DFT results

compound	symmetry	theory	max. atomic-sphere spin moment m_s [μB]
VCoRu2	P4/mmm	DFT (r2SCAN)	1.34